Simulation summary

Within r²SCAN molecular dynamics, the recoil ejection of Cl from the surface of Cl-modified NiAl(110) (8.7 Cl nm⁻² added to the bare surface) (kick along the outward normal to the Cl atom, which has 1 Cl-Ni and 2 Cl-Al bonds to the surface and is outermost, 0.92 nm² cell at 0 K, one trajectory after a recoil of 3.829 eV) (remark: the fragment may still share charge with the slab where its flight was stopped) is found to have a maximum attractive force on the departing Cl atom of 1.66 eV/Å, a Cl rise at F_max of 0.67 Å, a polar ejection angle θ as the Cl clears the surface of 4 degrees, a kinetic energy of Cl parallel to the surface at the moment of escape of 0.00 eV, a kinetic energy in the slab upon escape of the chlorine atom of 0.15 eV and a displacement of the most displaced slab atom as the chlorine atom clears the surface of 0.15 Å. Within HSE, the point defect Ag_Si in zinc-blende silicon carbide (3C polytype, charge +1, spin 1, about C3v symmetry, nucleus: Ag with 4 C at 2.13 to 2.14 Å, part of the defect, 2.13 Å from the atom with the most spin) is found to have a net spin within the atom's Voronoi cell of 0.277 electrons, a l = 0 projected spin population in the atom's PAW sphere of -0.007 electrons, a local p-channel spin population (PAW-sphere projection) of 0.056 electrons, an integrated d spin density inside the atomic PAW sphere of 0.134 electrons and a f-orbital spin population in the atom's PAW sphere of 0.002 electrons. dissociation of adsorbed Si₃H₈ into SiH₃SiHSiH₃* and H* on the Ru/Si-terminated (110) surface of CsCl-type RuSi at an extra Si precoverage of 14.4 nm⁻² (cell cross-section 0.97 nm^2) was studied in r²SCAN+rVV10//rev-vdW-DF2 (remark: the same calculation in rev-vdW-DF2 missed its lab check on clean surfaces' barriers; the surface itself rearranges), where its E_a from the adsorbed reactant equals 0.67 eV, its reverse activation barrier from the separately adsorbed products equals 1.13 eV and its saddle-point energy with respect to the gaseous reactant equals 0.16 eV. the reaction H2* + Cl* → HCl* + H* on Si-terminated C54-TiSi2(111) precovered with 10.3 Cl per nm² (1.36 nm² cell) was studied in harmonic transition-state theory on rev-vdW-DF2 (remark: this method missed its lab check on clean surfaces' barriers; the surface itself rearranges; the layer rearranges into a lower form than its reference; an adsorbed state may be short-lived; the layer has a lower arrangement that the search missed; the barrier may be far too high, as the path may not begin at the reactant's lowest pose; may include a further rebuilding of the surface; a lower path, on which other bonds change too, may exist), where its log₁₀(k_1/s⁻¹), forward step, per site with θ = 1 for each adsorbed reactant, T = 200 °C equals -5.8, its log₁₀(k_1/s⁻¹), forward step, per site with θ = 1 for each adsorbed reactant, T = 300 °C equals -3.2, its log₁₀(k_1/s⁻¹), forward step, per site with θ = 1 for each adsorbed reactant, T = 400 °C equals -1.3 and its log10 k_b (s⁻¹ per site, unit coverages) at 300 °C equals 0.4. gaseous Co(C4H6) (name: (butadiene)cobalt) was studied in ωB97M-V//ωB97X-D3(BJ) (remark: not checked against measurements; a ground state's spin is unsure), where its adiabatic ionisation potential (AIP) equals 6.12 eV. Within r²SCAN, an O atom (neighbours Ga at 1.90 Å (which has 3 O), In at 2.10 Å (6 O), In at 2.17 Å (6 O); 2.13 Å from the defect) at an O vacancy (charge 0; the missing O was bonded to 1 In and 2 Ga; nearest metals Ga at 1.5 Å, Ga at 1.7 Å, In at 2.3 Å, In at 3.5 Å and In at 3.6 Å) in a-InGaO (In:Ga = 1:1) (remark: such values missed their lab check; a learned potential made the glass) is found to have a ¹⁷O quadrupole coupling constant (C_Q) of 4.51 MHz and an asymmetry parameter η of the electric field gradient tensor of 0.66. anion-site As-doped (8.33%) layered hexagonal Al₀.₇₅Sc₀.₂₅N, constrained flat (cell and ions relaxed to zero stress, single Al₃₆Sc₁₂N₄₄As₄ SQS cell) was studied in DFT-LDA (remark: not checked against measurements), where its total energy relative to the wurtzite structure equals 187.9 meV per formula unit. Within HSE, C_Ge-N_Ge in diamond-cubic germanium (Fd3̄m) (approximately trigonal (C_3v) centre, charge q = 0, spin state S = 1/2, lattice constants from experiment) is found to have a total spin population on the C atoms of 0.66 electrons, a total spin population on the Ge atoms of 0.33 electrons and a total spin population on the N atoms of 0.01 electrons. Within r²SCAN+rVV10//rev-vdW-DF2, the reaction SiHCl3* → SiCl3* + H* on Si-terminated NbSi2(10-12) precovered with 3.9 CH3O per nm² (1.53 nm² cell) (remark: the same calculation in rev-vdW-DF2 missed its lab check on clean surfaces' barriers; the saddle is mainly another motion than the bond's breaking) is found to have a saddle-point energy with respect to the gaseous reactant of -0.23 eV. Within LDA on r²SCAN+rVV10 geometries, an orthorhombic (Pca2_1) Hf₀.₅Zr₀.₅O₂(001) ferroelectric capacitor with Mo(110) electrodes at zero bias (8 cation planes thick, ordered alloy, bcc Mo strained to fit the film, abrupt single-domain model, polarization counted from cubic fluorite, with Zr in place of all the outermost cations at its top interface, polarized away from the top interface) (remark: not checked against measurements) is found to have a through-thickness electric field in the film (positive along P, negative against it) of -1.6 MV/cm. Within r²SCAN+rVV10, polar orthorhombic HfO₂ (space group 29) with cation-site Sc at 6.25% and compensating O vacancies on 1.56% of the O sublattice ((111)-oriented film at -2% epitaxial strain, biaxial, one Hf₃₀Sc₂O₆₃ special quasirandom structure, uniform switching through the Pbcm phase, oxygen ions passing through the cation planes) (remark: not checked against measurements) is found to have a ferroelectric switching energy barrier of 149.7 meV per formula unit, an end-point energy difference of the switching path (final minus initial) at fixed dopant arrangement of 7.6 meV per formula unit, a spontaneous polarization P_s (half the switched charge along c) of 66.5 μC cm⁻² and an out-of-plane spontaneous polarization of 39.6 μC cm⁻². Within r²SCAN ΔSCF on r²SCAN+rVV10 geometries, a C atom (bonded to 3 H and C) of intact adsorbed EtOH on bare Si0.5Ge0.5(100), with buckled dimers (p(2×2)) (coverage 0.82 per nm²) (remark: not checked against measurements; one random arrangement of the alloy) is found to have a core-level shift of C 1s with respect to the C bonded to 3 H and C in gaseous ethanol of 0.03 eV, an initial-state part of the C 1s shift (relative to C bonded to 3 H and C in gaseous EtOH) of 1.68 eV and a final-state (screening) part of the C 1s shift (relative to C bonded to 3 H and C in gaseous EtOH) of -1.65 eV. An O atom (bonded to 2 Ga and 1 Zn; 3.54 Å from the defect) at an O vacancy (charge +2; the missing O was bonded to 3 In; nearest metals In at 2.1 Å, In at 2.2 Å, In at 2.4 Å, Ga at 3.2 Å and In at 3.3 Å) in InGaZnO₄ (amorphous) was studied in r²SCAN (remark: such values missed their lab check; a learned potential made the glass), where its ¹⁷O quadrupole coupling constant (C_Q) equals 5.75 MHz and its asymmetry parameter η of the electric field gradient tensor equals 0.21. Within HISS, the point defect C_O in HZO (Pc) (at an O site coordinated by 2 Hf and 2 Zr (mean distance 2.19 Å), magnetic moment 1 μB in charge state +5 and 0 μB in charge state +4) (remark: it has rearranged away from the named sites; one charge is never the lowest (negative U); an unsure charge correction; a lower structure may be missing; such values missed their lab check) is found to have a vertical emission energy for radiative electron capture at charge state +5 of 2.47 eV and a vertical photoionization energy for electron emission from charge state +4 of 5.86 eV. the reaction AlHI₂* → AlHI* + I* on Al-terminated D023-ZrAl₃(110) was studied in harmonic transition-state theory on optB88-vdW//rev-vdW-DF2 (remark: the same calculation in rev-vdW-DF2 missed its lab check on barriers), where its log10 of the rate constant of the forward reaction in s⁻¹ at 200 °C equals 10.7, its log10 of the rate constant of the forward reaction in s⁻¹ at 300 °C equals 11.0, its log10 of the rate constant of the forward reaction in s⁻¹ at 400 °C equals 11.2, its log10 k_b (s⁻¹ per site, unit coverages) at 300 °C equals 11.8 and its base-10 logarithm of the reactive sticking coefficient at 300 °C equals 0.0. A Ga atom (bonded to 4 O; 3.65 Å from the defect) at interstitial H (charge -1; as a hydroxyl; nearest metals Ga at 2.5 Å, Ga at 2.6 Å, Ga at 2.9 Å, Ga at 3.2 Å and Ga at 3.2 Å) in amorphous Ga2O3 was studied in r²SCAN (remark: such values missed their lab check; a learned potential made the glass; it may ionize in a larger cell; metals trap two of the electrons), where its ⁷¹Ga NMR quadrupolar coupling parameter C_Q equals 17.8 MHz and its asymmetry parameter η of the electric field gradient tensor equals 0.54.